We ran PET-MAD-S 1.6 (machine-learned potential) on VNbY2O8 [I-4] (remark: doubtful: the cell and its end members may not have kept one structure) and found that its ΔH_mix relative to YNbO4 (I41/a) and YVO4 (I41/a) is 5.166 meV atom⁻¹.